First-principles data

With r²SCAN, we obtain for the (100) surface of Pd4CuIn (C2/m) (12.5 Å film) a density of states N(E) averaged over approximately EF ± 0.2 eV of 0.466 states/eV per atom.
Calculations on a (001)-oriented film of Ga6Ir4Y (ca. 9 Å thick, in the ordered crystal's own setting, outermost Ga sites occupied by Cd) with r²SCAN yield a density of states N(E) averaged over approximately EF ± 0.2 eV of 0.616 states/eV per atom.
With HSE, we obtain for the (10-10) surface of FeCo5 (P-3m1) (6.8 Å film) (remark: doubtful: the cells may differ in a second way, such as a distortion that only some of them made, so their differences needn't come from the stated change) a density of states N(E) averaged over approximately EF ± 0.2 eV of 0.248 states/eV per atom, a spin polarisation of the electronic states near the Fermi level of -15.79 % and a highest spin moment of any atom of 3.126 Bohr magnetons.
With GGA-PBEsol, we obtain for tetragonal AgLa3Mg2 (P4/mmm, #123) a density of states N(E) averaged over approximately EF ± 0.2 eV of 1.026 states/eV per atom, a Hill shear modulus of 18.22 GPa, a Young's modulus (Voigt–Reuss–Hill average) of 47.74 GPa, an elastic constant C11 of 55.17 GPa, an elastic constant C12 of 40.73 GPa and an elastic constant C13 of 35.27 GPa.
Calculations on a two-dimensional structure of monoclinic Sn4GeS5Se5 (Cm, #8) (1L) with r2SCAN+rVV10 (remark: doubtful) yield an EA of 5.6 eV.
With SevenNet-0 (machine-learned potential), we obtain for tetragonal CdMg5YLa (P4/mmm, #123) an elastic constant C44 of 18.10 GPa, a max. Γ phonon freq. (computed cell) of 217.1 1/cm, a mixing energy relative to LaYCd6 and LaYMg6 in the P4/mmm structure of -10.50 meV/atom, a Voigt-Reuss-Hill Poisson ratio ν_VRH of 0.361, a polycrystalline longitudinal sound velocity of 3.896 km s⁻¹ and a transverse sound velocity vt of the polycrystalline aggregate of 1.814 km s⁻¹.
With GGA-PBEsol, we obtain for a (110)-oriented film of BiAgMg (around 12 Å in thickness) a work function Φ of 4.1 eV.
With r²SCAN, we obtain for a neutral vanadium antisite on the molybdenum site (site 2 of 3) in trigonal VMo3S5Se3 (P3m1, #156) (36-atom cell, chemical potentials of the pure elements) (remark: doubtful: it includes the strain energy of another functional's geometry) an E_f of 0.0 eV.
With HSE06+D3(BJ), we obtain for Li_i (q = 0) in triclinic Pt3Hf2Se5Te5 (P1, #1) (30-atom cell, chemical potentials of the pure elements) (remark: doubtful: it includes the strain energy of another functional's geometry) an E_f of -1.2 eV.
With GGA-PBEsol, we obtain for V_Sn (q = 0) (4-fold site) in tetragonal Sn5Pt5Nb4 (I-4, #82) (28-atom cell, chemical potentials of the pure elements) an E_f of 4.7 eV.
With HSE, we obtain for the rhombohedral Ga2InBAs4 (11-20) surface (R3m, #160) (3.9 Å thick) (remark: doubtful: it includes the strain energy of another functional's geometry) a surface formation energy of 0.3 J/m².
With r2SCAN+D3(BJ), we obtain for O_i (q = 0) in orthorhombic Au3Pd (Pmm2, #25) (supercell size: 32 atoms) a density of states N(E) averaged over approximately EF ± 0.4 eV of 0.361 states/eV per atom.
With GGA-PBEsol, we obtain for a (100) film of WMoCr (about 9 Å thick (on the ordered crystal's own axes), with Fe for the outermost Cr) a work function Φ of 4.1 eV.
With EV93, we obtain for tetragonal In4Pd (P4/nbm, #125) a density of states N(E) averaged over approximately EF ± 0.2 eV of 0.392 states/eV per atom.
With HSE, we obtain for Se_P (site 3 of 3) in orthorhombic Ga8P7As (Fmm2, #42) (1 in every 14 substituted) a calculated maximum bandgap in the neighbourhood of the Fermi energy of 1.932 eV and a calculated E_gap (HOMO-LUMO) of 0.000 eV.
With HSE, we obtain for V_Ga (q = 0) (site 1 of 2) in monoclinic Al3Ga4As7 (C2, #5) (supercell size: 56 atoms) a calculated maximum bandgap in the neighbourhood of the Fermi energy of 1.712 eV and a calculated E_gap (HOMO-LUMO) of 0.000 eV.